crystal; symmetry; system; functional; density of electronic states g(E) within roughly 0.4 eV on either side of the Fermi level [states/eV per atom]
YZnGa; P63mc, #186; substitutional Al on the Zn site, 1/8 substitution; r²SCAN+SOC; 0.295